DFT results

Q: What does r2SCAN+rVV10 give for an Re cluster (n = 2) deposited on α-cristobalite SiO₂(101) with 4.9 Q³ (single) silanols per nm² (remark: this method missed its lab check; reactions weren't searched for, so a lower one may exist)?
A: The ΔE (surface-bond-breaking vs lowest-energy intact configuration) is -1.05 eV.

Q: What does r2SCAN+rVV10 give for a 5-atom Mn cluster on TiN(111), with a full layer of F in the places of the next N (remark: an idealized termination; this method missed its lab check; reactions weren't searched for, so a lower one may exist)?
A: The ΔE (surface-bond-breaking vs lowest-energy intact configuration) is -0.74 eV.